Calculated properties

Task: estimate the PBE0 result for InGaPSb (R3m) (+1.5% biaxial strain in the (0001) plane).
Answer: calculated E_g 1.25 eV

Task: estimate the rev-vdW-DF2 result for ordered Sn0.5Ge0.5O (#99).
Answer: calculated lowest direct bandgap 1.994 eV

Q: What does PBE0 give for HfSn3O8 (#6) (-1.6% uniaxial strain along [100])?
A: The calculated lowest direct bandgap is 4.695 eV.

Q: What does revPBE give for Cs3Bi (P63/mmc) (remark: doubtful: it includes the strain energy of another functional's geometry)?
A: The E_form is -0.22 eV/atom.

Q: What does GGA-PBE give for Hf4PdCd (#12) (-3% uniaxial strain along [010])?
A: The calculated E_g is 0.00 eV.

Q: What does GGA-PBEsol give for Sr2HfTiO6 (#25) (-1% uniaxial strain along [010]) (remark: doubtful)?
A: The hole effective mass (harmonic mean over directions) is 1.293 mₑ.

Q: What does WC give for Co2FeSi (Fm-3m) (remark: doubtful)?
A: The density of states within about 0.2 eV of the Fermi energy is 0.897 states/eV per atom and the degree of spin polarisation around E_F is -56.87 %.

Task: estimate the PET-MAD-S 1.6 (machine-learned potential) result for Ba2Hf2N3H3 (P-4m2).
Answer: lowest Γ-point phonon frequency excluding acoustic modes (imaginary reported as negative) 81.15 cm^-1